Calculated properties

Task: estimate the PBEsol on r2SCAN+rVV10 geometries result for an orthorhombic (Pca2_1) Hf$_{0.5}$Zr$_{0.5}$O$_2$(001) ferroelectric capacitor with Ti-terminated TiN(111) electrodes at zero bias (8 cation planes thick, ordered alloy, rock-salt TiN strained to fit the film, abrupt single-domain model, polarization counted from cubic fluorite, polarized from bottom to top, with one added O atom between cation planes 6 and 7 from the bottom, one per 79 Å², neutral cell) (remark: not checked against measurements; the film became distorted at an interface).
Answer: oxygen insertion energy referenced to O$_2$ at 0 K, uncorrected -4.35 eV